Computed values

Formula	Space group	Method	Result
kappa-phase Hf9Mo4Ge	-	r²SCAN	number of 4p electrons per germanium atom in filled states 3.3; barycentre of the filled part of the Ge 4p band referenced to the Fermi energy -3.16 eV
Au3ZrTe4	P-43m	r2SCAN+rVV10	number of 5d electrons per gold atom in filled states 9.7; barycentre of the filled part of the Au 5d band referenced to the Fermi energy -4.30 eV; number of 4d electrons per zirconium atom in filled states 3.1; barycentre of the filled part of the Zr 4d band referenced to the Fermi energy -2.29 eV; number of 5s electrons per tellurium atom in filled states 1.9; barycentre of the filled part of the Te 5s band referenced to the Fermi energy -11.19 eV
orthorhombic Ce5ON4	Immm	r²SCAN	number of 2p electrons per nitrogen atom in filled states 3.9; barycentre of the filled part of the N 2p band referenced to the Fermi energy -2.95 eV
tetragonal Am2Bi	I4/mmm	r2SCAN+rVV10	number of 6d electrons per americium atom in filled states 1.8; number of 5f electrons per americium atom in filled states 6.7; barycentre of the filled part of the Am 5f band referenced to the Fermi energy -0.79 eV; number of 6s electrons per bismuth atom in filled states 1.4; barycentre of the filled part of the Bi 6s band referenced to the Fermi energy -10.83 eV; number of 6p electrons per bismuth atom in filled states 3.4
orthorhombic Cs5GeP3	Pnma	r2SCAN+rVV10	number of 5p electrons per cesium atom in filled states 5.9; occupied Cs 5p band center relative to the valence band maximum -9.65 eV; number of 4s electrons per germanium atom in filled states 1.3; occupied Ge 4s band center relative to the valence band maximum -9.22 eV; number of 4p electrons per germanium atom in filled states 2.6; number of 3p electrons per phosphorus atom in filled states 4.4
orthorhombic AgCuSbS4	Imma	r²SCAN	number of 4d electrons per silver atom in filled states 9.7; barycentre of the filled part of the Ag 4d band referenced to the Fermi energy -3.86 eV; number of 3d electrons per copper atom in filled states 9.5; barycentre of the filled part of the Cu 3d band referenced to the Fermi energy -2.97 eV; number of 5s electrons per antimony atom in filled states 1.5; barycentre of the filled part of the Sb 5s band referenced to the Fermi energy -10.78 eV
orthorhombic LiNpSbS4	Imma	r2SCAN+rVV10	number of 3p electrons per sulfur atom in filled states 4.6; occupied S 3p band center relative to the valence band maximum -2.96 eV
K3FeOs2O9	P-3m1	r2SCAN+U	number of 3p electrons per potassium atom in filled states 5.9; barycentre of the filled part of the K 3p band referenced to the Fermi energy -12.46 eV; number of 3d electrons per iron atom in filled states 5.7; barycentre of the filled part of the Fe 3d band referenced to the Fermi energy -6.57 eV; number of 5d electrons per osmium atom in filled states 5.1; barycentre of the filled part of the Os 5d band referenced to the Fermi energy -5.62 eV
monoclinic La6Ru2Sn	C2/m	r²SCAN	number of 5s electrons per tin atom in filled states 1.4; barycentre of the filled part of the Sn 5s band referenced to the Fermi energy -6.97 eV; number of 5p electrons per tin atom in filled states 2.9; barycentre of the filled part of the Sn 5p band referenced to the Fermi energy -1.64 eV
HfZrSn4	Amm2	r²SCAN	number of 5p electrons per tin atom in filled states 2.7; barycentre of the filled part of the Sn 5p band referenced to the Fermi energy -3.76 eV
orthorhombic NiSbSe	Pmn21	r²SCAN	number of 3d electrons per nickel atom in filled states 8.8; barycentre of the filled part of the Ni 3d band referenced to the Fermi energy -2.46 eV; number of 5s electrons per antimony atom in filled states 1.8; barycentre of the filled part of the Sb 5s band referenced to the Fermi energy -9.62 eV; number of 5p electrons per antimony atom in filled states 3.1; barycentre of the filled part of the Sb 5p band referenced to the Fermi energy -3.88 eV
Ti2VAuC	P4/mmm	r²SCAN	number of 3d electrons per titanium atom in filled states 2.8; barycentre of the filled part of the Ti 3d band referenced to the Fermi energy -2.22 eV; number of 3d electrons per vanadium atom in filled states 3.8; barycentre of the filled part of the V 3d band referenced to the Fermi energy -1.88 eV; number of 5d electrons per gold atom in filled states 9.5; barycentre of the filled part of the Au 5d band referenced to the Fermi energy -5.06 eV
orthorhombic Cs2CdI3Cl	Immm	r2SCAN+rVV10	number of 5p electrons per cesium atom in filled states 6.0; occupied Cs 5p band center relative to the valence band maximum -6.96 eV; number of 4d electrons per cadmium atom in filled states 10; occupied Cd 4d band center relative to the valence band maximum -7.47 eV; number of 5p electrons per iodine atom in filled states 5.7; occupied I 5p band center relative to the valence band maximum -0.80 eV
rubidium carnallite (RbMgCl3·6H2O)	-	r²SCAN	number of 4p electrons per rubidium atom in filled states 6.0; occupied Rb 4p band center relative to the valence band maximum -8.08 eV; number of 2p electrons per oxygen atom in filled states 5.1; occupied O 2p band center relative to the valence band maximum -3.38 eV; number of 1s electrons per hydrogen atom in filled states 0.4; occupied H 1s band center relative to the valence band maximum -6.19 eV
monoclinic Bi4O5I2	P21	r²SCAN	number of 5p electrons per iodine atom in filled states 5.5; occupied I 5p band center relative to the valence band maximum -0.96 eV
monoclinic NaLaP4O12	P21/c	r²SCAN	number of 2p electrons per oxygen atom in filled states 5.0; occupied O 2p band center relative to the valence band maximum -2.52 eV
trigonal Rb3CuMn2Br9	P-3m1	r2SCAN+U+rVV10	number of 4p electrons per bromine atom in filled states 5.6; barycentre of the filled part of the Br 4p band referenced to the Fermi energy -2.46 eV
tetragonal TaNb2Au2	I4/mmm	r²SCAN	number of 5d electrons per tantalum atom in filled states 4.0; barycentre of the filled part of the Ta 5d band referenced to the Fermi energy -1.84 eV; number of 4d electrons per niobium atom in filled states 4.3; barycentre of the filled part of the Nb 4d band referenced to the Fermi energy -2.20 eV; number of 5d electrons per gold atom in filled states 9.6; barycentre of the filled part of the Au 5d band referenced to the Fermi energy -5.18 eV
hexagonal Rb2BO3	P63/mmc	r²SCAN	number of 4p electrons per rubidium atom in filled states 6.0; occupied Rb 4p band center relative to the valence band maximum -9.03 eV; number of 2p electrons per boron atom in filled states 1.0; occupied B 2p band center relative to the valence band maximum -3.13 eV; number of 2p electrons per oxygen atom in filled states 4.9; occupied O 2p band center relative to the valence band maximum -1.71 eV
monoclinic NaBi2IrO6	P21/c	r²SCAN	number of 2p electrons per oxygen atom in filled states 4.9; occupied O 2p band center relative to the valence band maximum -3.61 eV
cubic WFeRuZn	F-43m	r²SCAN	number of 5d electrons per tungsten atom in filled states 5.0; barycentre of the filled part of the W 5d band referenced to the Fermi energy -3.19 eV; number of 3d electrons per iron atom in filled states 6.8; barycentre of the filled part of the Fe 3d band referenced to the Fermi energy -2.40 eV; number of 4d electrons per ruthenium atom in filled states 7.5; barycentre of the filled part of the Ru 4d band referenced to the Fermi energy -3.04 eV
K2PbRh2O6	C2/m	r²SCAN	number of 3p electrons per potassium atom in filled states 5.9; occupied K 3p band center relative to the valence band maximum -13.46 eV; number of 6s electrons per lead atom in filled states 1.2; occupied Pb 6s band center relative to the valence band maximum -6.93 eV; number of 6p electrons per lead atom in filled states 0.9; occupied Pb 6p band center relative to the valence band maximum -4.77 eV
tetragonal Sr2Zn3InGa4	P-4m2	r²SCAN	number of 3d electrons per zinc atom in filled states 9.9; barycentre of the filled part of the Zn 3d band referenced to the Fermi energy -7.49 eV; number of 5s electrons per indium atom in filled states 1.1; barycentre of the filled part of the In 5s band referenced to the Fermi energy -6.27 eV; number of 5p electrons per indium atom in filled states 2.4; barycentre of the filled part of the In 5p band referenced to the Fermi energy -3.57 eV
tetragonal BaPd4In4	I4/m	r²SCAN	number of 5p electrons per barium atom in filled states 6.0; barycentre of the filled part of the Ba 5p band referenced to the Fermi energy -14.23 eV; number of 4d electrons per palladium atom in filled states 9.4; barycentre of the filled part of the Pd 4d band referenced to the Fermi energy -2.81 eV; number of 5s electrons per indium atom in filled states 1.1; barycentre of the filled part of the In 5s band referenced to the Fermi energy -5.64 eV